## CdHgAs4 (F222), 1 + 1 superlattice
r2SCAN results
average bond length from Hg to its 4 closest atoms: 2.739 Å